{"compound": "PtLa", "space_group": "No. 63", "method": "r2SCAN + spin-orbit coupling", "remark": "not checked against measurements", "squared Drude plasma energy (along a) [eV²]": 24.6, "squared Drude plasma energy (along b) [eV²]": 15.1, "squared Drude plasma energy (along c) [eV²]": 31.8}
{"compound": "stage-1 LiC₆", "method": "PBEsol", "remark": "not checked against measurements", "squared Drude plasma energy (along a) [eV²]": 45.6, "squared Drude plasma energy (along c) [eV²]": 8.12}